Calculated properties

Crystal, Symmetry, System, Theory, Remark, Result
ordered InP0.4As0.6, Cm, "substitutional selenium impurity at the phosphorus site (site 2 of 2), sublattice concentration 1/6", PBE, doubtful: it includes the strain energy of another functional's geometry, substitution energy -0.21 eV
C2GaV, R3m, -, MACE-MPA-0 (machine-learned potential), without LO-TO splitting, highest optical phonon frequency at Γ 628 cm^-1
InSc2 (10-10), P6_3/mmc, 4.3 Å slab, LDA, -, calculated band-gap energy 0.00 eV
MgS2Se2Zn3 (11-20), P3m1, 10.0 Å slab, PW91, doubtful: it includes the strain energy of another functional's geometry, surface energy σ 0.37 J/m²
orthorhombic nickel monogermanide, -, -, WC, doubtful: it includes the strain energy of another functional's geometry, heat of formation -0.30 eV atom⁻¹
GaN3Sc2, -, "(10-10)-oriented slab, slab thickness ca. 8 Å, Miller indices {211} in the underlying cubic lattice, Bi substitution at the outermost Sc positions", PBEsol, -, electron affinity χ 4.08 eV
LaP2Ru2 (101), I4/mmm, 3.8 Å slab, LDA, -, density of states N(E) averaged over approximately EF ± 0.2 eV 1.057 states/eV per atom
ordered Sn0.25Si0.75O2, Pmmm, -, LDA, doubtful: it includes the strain energy of another functional's geometry, heat of formation -2.65 eV atom⁻¹
HfLa2O7Ti, Imma, -, PBEsol, doubtful, electron band mass 1.53 m_0
B4NbTi3, Pm, "neutral niobium-on-titanium antisite (site 2 of 3), -2.4% biaxial strain in the (010) plane of the ordered structure, 32-atom supercell, referenced to the pure elements", PET-OMAD-S (machine-learned potential), -, formation enthalpy -0.03 eV
ordered Ta0.5Nb0.5P (010), Cm, 6.6 Å slab, PBEsol, -, calculated band-gap energy 0.00 eV
tetragonal zirconium oxide sulfide, P4/nmm, "neutral missing sulfur atom, 48-atom supercell, referenced to the pure elements", MACE-MPA-0+D3(BJ) (machine-learned potential), -, formation enthalpy 2.91 eV
SrCaZn4P4, C2/m, -, HSE06+D3(BJ), doubtful: it includes the strain energy of another functional's geometry, enthalpy of mixing ΔH_mix from the P-3m1 end members CaZn2P2 and SrZn2P2 5.856 meV atom⁻¹
CNZr2 (11-20), R-3m, 4.9 Å slab, PBEsol, -, nearest-neighbor distance averaged over all atoms 2.226 angstrom; film thickness (nucleus to nucleus) 3.246 angstrom; minimum nearest-neighbour distance 2.200 angstrom
AuCu3-type ScIn3, Pm-3m, "(111) surface, 7.7 Å film", LDA, doubtful, density of states N(E) averaged over approximately EF ± 0.2 eV 0.687 states/eV per atom
ScZnAlO4, R3m, "Li substituting for Zn, under -3% of biaxial strain in the (0001) plane (on the ordered crystal's own axes), 1 in 4", PBEsol, doubtful, total magnetic moment per cell 0.958 μ_B; maximum spin magnetic moment on a single atom 0.143 μ_B